Computed values

Compound	Case	Theory	pre-recoil average Bader net charge of the hafnium atoms bonded to it [e]	pre-recoil average Bader net charge of the oxygen atoms bonded to it [e]	pre-recoil average Bader net charge of the sulfur atoms bonded to it [e]
reconstructed m-HfO2(001), clean until 2.8 O per nm² were replaced by S	recoil ejection of HfS from the surface, kick away from the surface along its normal, on HfS as a whole incl. bridging ligands, 4 Hf-O, 1 Hf-S and 1 S-Hf anchoring bonds, Hf 1.16 Å below the topmost atom, 1.06 nm² cell, 0 K	r²SCAN	2.48	-1.28	-1.21